First-principles data

CoNi2B [P1] / HSE06 (remark: doubtful: it includes the strain energy of another functional's geometry) / enthalpy of mixing ΔH_mix from the I-42m end members Ni3B and Co3B: -41.83 meV atom⁻¹
triclinic Co5Ni7B4 [P1] / PBEsol (remark: doubtful: the cells may differ in a second way, such as a distortion that only some of them made, so their differences needn't come from the stated change) / enthalpy of mixing ΔH_mix from the I-42m end members Ni3B and Co3B: 27.98 meV atom⁻¹